Simulation summary

crystal & symmetry & functional & result \\
\hline
LiNbO3-type ScFeO3 & - & r2SCAN meta-GGA & net magnetic moment μ 0.0 μB per atom \\
WFeHg2O6 & C2/m, No. 12 & r2SCAN+U & largest local moment 3.92 μ_B; saturation magnetization 0.00 T; energy gain of the FM state over the most stable alternative spin configuration -46 meV per magnetic atom \\